First-principles data

compound	symmetry	case	theory	result
In4HgP4S	R3m	Hg_{In} center, Wyck. 3a, frac. coords. 0 0 0.6	r2SCAN+rVV10 with HSE06 band edges	transition level above valence band (0/-1) 0.04 eV; transition level below conduction band (0/-1) 1.13 eV
CdBeSi2P4	I-4	Al_{Be} center	hybrid DFT (HSE06)	transition level above valence band (+1/0) 2.02 eV; transition level below conduction band (+1/0) 0.04 eV